Simulation summary

| Formula | Symmetry | System | Functional | Remark | Result |
|---|---|---|---|---|---|
| W(110)/a-SiO₂/W(110) (+1.8 O/nm²) | - | W atom (bonded to 1 O at 2.34 Å and 10 W at 2.65 to 3.18 Å; in the electrode's outer plane) in a stack | PBEsol ΔSCF on r²SCAN geometries | atoms' shifts narrowly missed their lab check; one small model of the interface; the stack has a lower, rebuilt form | core-level W 4f7/2 binding energy (from the Fermi level, calibrated to one measured line) 31.05 eV; core-level W 4f binding-energy shift (relative to the mean line inside the electrode) -0.10 eV; initial-state part of the W 4f shift (relative to the mean line inside the electrode) 0.01 eV; final-state (screening) part of the W 4f shift (relative to the mean line inside the electrode) -0.11 eV |
| 4H-silicon carbide | P6₃mc | boron atom occupying a carbon lattice site next to a boron atom occupying a carbon lattice site, 4H polytype, charge +1, spin 1/2, on the quasi-cubic site of C and the quasi-cubic site of C, about C1 symmetry, nucleus: Si with 3 C at 1.88 to 1.89 Å and 1 B at 1.95 Å, 3.46 Å from the atom with the most spin | DD-PBE0 on HSE06 geometries | probably depends on the cell's size | net spin on the atom (in its Voronoi cell) 0.013 electrons |
| anatase TiO₂ supercell of 8 formula units with 1 Pb substituting for Ti and 2 F for O | - | lowest-energy config. found, stress = 0, SG P4̄2m | r²SCAN+rVV10 | not checked against measurements | share of O in the valence band edge 0.79; share of Pb in the valence band edge 0.14; share of Ti in the valence band edge 0.05; share of Ti in the conduction band edge 0.98 |
| MoRhP | Pnma | r²SCAN geometry, b < a < c setting | r²SCAN + SOC | - | mean Fermi velocity 3.00 ×10⁵ m/s |
| clean W(110) | - | ordered monolayer of the phosphonic acid C12H24F3O3P (R-PO(OH)2 → RPO3H* + ½ H2, R = 12,12,12-trifluorododecyl), packing density 4.04 molecules/nm², 2 per supercell | rev-vdW-DF2 | this kind of calculation missed its lab check; such tilts were far too large | mean tilt of the tails from the surface normal 41.5 degrees |
| Mo in place of one Ni atom 1.6 Å below the Ni/Si-terminated NiSi(010) surface | - | axes b < a < c | rev-vdW-DF2 | this method missed its lab check on pure metals | substitution energy (Mo taken from solid Mo, Ni returned to ferromagnetic solid Ni) 1.17 eV; segregation energy (from the like site 5.0 Å deep, negative if this site is favored) -0.53 eV |
| one Ir atom on free-standing nanoporous graphene with a H-terminated one-ring pore (6 C atoms removed, 6 rim atoms each bonded to one H) | - | transition state for permeation through the layer | r²SCAN+rVV10 | - | distance from the sheet's mid-plane 1.01 Å; Bader charge of Ir 0.16 e; Hirshfeld moment of Ir 0.68 μB; net spin moment 1 μB; shortest Ir-C distance 2.04 Å; deformation energy of the sheet 2.83 eV |
| LaAuIn | P6̄2m | after r2SCAN structural relaxation | r²SCAN + Boltzmann transport with a constant relaxation time | this method missed its lab check on Hall coefficients for a constant mean free path; so anisotropic that a polycrystal's value can lie far from the mean | ordinary weak-field Hall coefficient at 295 K (negative if electron-like) (field along a) 5.05 ×10⁻¹⁰ m³/C; ordinary weak-field Hall coefficient at 295 K (negative if electron-like) (field along c) 25.8 ×10⁻¹⁰ m³/C; ordinary weak-field Hall coefficient at 295 K (negative if electron-like) (averaged over directions) 12.0 ×10⁻¹⁰ m³/C |